First-principles data

According to r2SCAN, V2KRbO6 in No. 15 has a field gradient Vzz (Rb) of -3.85 ×10²¹ V/m², a field gradient's asymmetry (Rb) of 0.96, a quadrupole coupling size (Rb) of 12.4 MHz, a highest NQR line (Rb) of 7.10 MHz, a field gradient Vzz (K) of 1.10 ×10²¹ V/m² and a field gradient's asymmetry (K) of 0.89. At the r2SCAN level, MoTa2Si6 in No. 21 shows a field gradient Vzz (Ta) of -8.68 ×10²¹ V/m², a field gradient's asymmetry (Ta) of 0.28, a quadrupole coupling size (Ta) of 665 MHz, a highest NQR line (Ta) of 141 MHz, a field gradient Vzz (Mo) of -2.86 ×10²¹ V/m² and a field gradient's asymmetry (Mo) of 0.87. According to r2SCAN+U, BaCr2(SeO3)4 in P-1 has a field gradient Vzz (Ba) of 10.9 ×10²¹ V/m², a field gradient's asymmetry (Ba) of 0.71, a quadrupole coupling size (Ba) of 62.2 MHz and a highest NQR line (Ba) of 33.6 MHz. According to r2SCAN, LaCsP4O12 in No. 4 has a field gradient Vzz (Cs) of -4.98 ×10²¹ V/m², a field gradient's asymmetry (Cs) of 0.97, a quadrupole coupling size (Cs) of 0.413 MHz, a highest NQR line (Cs) of 0.080 MHz, a field gradient Vzz (La) of -9.14 ×10²¹ V/m² and a field gradient's asymmetry (La) of 0.85. At the r2SCAN+U level, CrCoMg14O16 in No. 47 shows a field gradient Vzz (Co) of -4.37 ×10²¹ V/m², a field gradient's asymmetry (Co) of 0.70, a quadrupole coupling size (Co) of 44.3 MHz, a highest NQR line (Co) of 9.00 MHz, a field gradient Vzz (Cr) of 2.76 ×10²¹ V/m² and a field gradient's asymmetry (Cr) of 0.04. At the r2SCAN level, Ga2NiTi3 in No. 123 shows a field gradient Vzz (Ni) of -5.47 ×10²¹ V/m², a field gradient's asymmetry (Ni) of 0.00, a quadrupole coupling size (Ni) of 21.4 MHz, a highest NQR line (Ni) of 10.7 MHz, a field gradient Vzz (Ga) of -8.42 ×10²¹ V/m² and a field gradient's asymmetry (Ga) of 0.00. At the r2SCAN level, Au2MgBa in No. 62 shows a field gradient Vzz (Ba) of 1.88 ×10²¹ V/m², a field gradient's asymmetry (Ba) of 0.97, a quadrupole coupling size (Ba) of 10.8 MHz, a highest NQR line (Ba) of 6.16 MHz, a field gradient Vzz (Mg) of 0.66 ×10²¹ V/m² and a field gradient's asymmetry (Mg) of 0.64. According to r2SCAN, Ni7NbAs2 in No. 139 has a field gradient Vzz (Nb) of 1.39 ×10²¹ V/m², a field gradient's asymmetry (Nb) of 0.00, a quadrupole coupling size (Nb) of 10.8 MHz, a highest NQR line (Nb) of 1.80 MHz, a field gradient Vzz (As) of 2.79 ×10²¹ V/m² and a field gradient's asymmetry (As) of 0.00. At the r2SCAN+rVV10 level, RuTa2Te4 in No. 2 shows a field gradient Vzz (Ru) of -1.62 ×10²¹ V/m², a field gradient's asymmetry (Ru) of 0.96, a quadrupole coupling size (Ru) of 18.1 MHz and a highest NQR line (Ru) of 4.81 MHz. At the r2SCAN level, VScN2 in No. 194 shows a field gradient Vzz (Sc) of -0.76 ×10²¹ V/m², a field gradient's asymmetry (Sc) of 0.00, a quadrupole coupling size (Sc) of 4.07 MHz, a highest NQR line (Sc) of 0.871 MHz, a field gradient Vzz (V) of -1.45 ×10²¹ V/m² and a field gradient's asymmetry (V) of 0.00. According to r2SCAN+U+rVV10, CrMgCsCl6 in No. 149 has a field gradient Vzz (Cs) of -9.10 ×10²¹ V/m², a field gradient's asymmetry (Cs) of 0.00, a quadrupole coupling size (Cs) of 0.754 MHz, a highest NQR line (Cs) of 0.162 MHz, a field gradient Vzz (Mg) of 0.20 ×10²¹ V/m² and a field gradient's asymmetry (Mg) of 0.00. According to r2SCAN+rVV10, Cd2Rb2TeSe2 in No. 12 has a field gradient Vzz (Te) of 46.9 ×10²¹ V/m², a field gradient's asymmetry (Te) of 0.42, a field gradient Vzz (Se) of 7.82 ×10²¹ V/m² and a field gradient's asymmetry (Se) of 0.69. According to r2SCAN, Mo2NbSi6 in No. 21 has a field gradient Vzz (Nb) of -3.55 ×10²¹ V/m², a field gradient's asymmetry (Nb) of 0.36, a quadrupole coupling size (Nb) of 27.5 MHz, a highest NQR line (Nb) of 4.53 MHz, a field gradient Vzz (Mo) of -2.77 ×10²¹ V/m² and a field gradient's asymmetry (Mo) of 0.36. According to r2SCAN+rVV10, CsCuSbSe3 in P21/m has a field gradient Vzz (Cs) of -8.11 ×10²¹ V/m², a field gradient's asymmetry (Cs) of 0.94, a quadrupole coupling size (Cs) of 0.673 MHz, a highest NQR line (Cs) of 0.130 MHz, a field gradient Vzz (Cu) of 4.25 ×10²¹ V/m² and a field gradient's asymmetry (Cu) of 0.80. According to r2SCAN, BaMg2Ga4Al in R-3m has a field gradient Vzz (Ba) of -3.82 ×10²¹ V/m², a field gradient's asymmetry (Ba) of 0.00, a quadrupole coupling size (Ba) of 21.8 MHz, a highest NQR line (Ba) of 10.9 MHz, a field gradient Vzz (Mg) of 0.36 ×10²¹ V/m² and a field gradient's asymmetry (Mg) of 0.00. According to r2SCAN, SnAlMn4C2 in No. 187 has a field gradient Vzz (C) of 0.45 ×10²¹ V/m² and a field gradient's asymmetry (C) of 0.00. According to r2SCAN+rVV10, HgCuTlSe2 in No. 13 has a field gradient Vzz (Se) of 15.5 ×10²¹ V/m² and a field gradient's asymmetry (Se) of 0.45. According to r2SCAN+rVV10, NbTeSe in No. 160 has a field gradient Vzz (Nb) of -6.47 ×10²¹ V/m², a field gradient's asymmetry (Nb) of 0.00, a quadrupole coupling size (Nb) of 50.0 MHz, a highest NQR line (Nb) of 8.34 MHz, a field gradient Vzz (Te) of -16.0 ×10²¹ V/m² and a field gradient's asymmetry (Te) of 0.00. According to r2SCAN, Pd4NiTi5 in No. 123 has a field gradient Vzz (Ni) of -0.28 ×10²¹ V/m², a field gradient's asymmetry (Ni) of 0.00, a quadrupole coupling size (Ni) of 1.12 MHz and a highest NQR line (Ni) of 0.558 MHz. At the r2SCAN level, Cu2Rh5La2Sb in No. 127 shows a field gradient Vzz (La) of 6.12 ×10²¹ V/m², a field gradient's asymmetry (La) of 0.45, a quadrupole coupling size (La) of 30.5 MHz, a highest NQR line (La) of 6.40 MHz, a field gradient Vzz (Cu) of -6.60 ×10²¹ V/m² and a field gradient's asymmetry (Cu) of 0.42. At the r2SCAN+U level, Ba2CoAs2O8 in No. 2 shows a field gradient Vzz (Ba) of 7.02 ×10²¹ V/m², a field gradient's asymmetry (Ba) of 0.76, a quadrupole coupling size (Ba) of 40.0 MHz, a highest NQR line (Ba) of 21.9 MHz, a field gradient Vzz (Co) of -9.74 ×10²¹ V/m² and a field gradient's asymmetry (Co) of 0.58. According to r2SCAN, Pt5Ca2P2 in No. 123 has a field gradient Vzz (P) of 4.92 ×10²¹ V/m² and a field gradient's asymmetry (P) of 0.00. According to r2SCAN, In6MgBa in No. 123 has a field gradient Vzz (Ba) of -2.00 ×10²¹ V/m², a field gradient's asymmetry (Ba) of 0.00, a quadrupole coupling size (Ba) of 11.4 MHz and a highest NQR line (Ba) of 5.70 MHz. According to r2SCAN, Ga3ZnY in No. 5 has a field gradient Vzz (Y) of 2.74 ×10²¹ V/m², a field gradient's asymmetry (Y) of 0.20, a field gradient Vzz (Zn) of -3.39 ×10²¹ V/m², a field gradient's asymmetry (Zn) of 0.43, a quadrupole coupling size (Zn) of 9.99 MHz and a highest NQR line (Zn) of 2.90 MHz.